Calculations on TaCl$_5$ on unpassivated, bare Rh(111) (molecular adsorption, coverage 1.01 nm⁻²) with vdW-DF2 yield a shortest adsorbate–surface Ta–Rh distance of 2.62 Å.